First-principles data

amorphous SiO2 with 4.1 OH/nm², MoO2Cl2 adsorbed on a full inhibitor layer of pyridine (bound by pyridine → pyridine*; 2.1 per nm²), less one molecule per cell,, in-plane cell area 1.45 nm² by transition-state theory on rev-vdW-DF2//r2SCAN+rVV10 (remark: not checked against measurements; one patch of a glass that a learned potential made; the slab has a lower form; with estimated vibrations) → Arrhenius parameter E_a of molecular desorption at 400 °C 0.83 eV, common logarithm of k_des in s⁻¹ for the molecularly adsorbed species leaving intact at 250 °C 9.3, common logarithm of k_des in s⁻¹ for the molecularly adsorbed species leaving intact at 400 °C 11.1, common logarithm of k_des in s⁻¹ for the molecularly adsorbed species leaving intact at 550 °C 12.2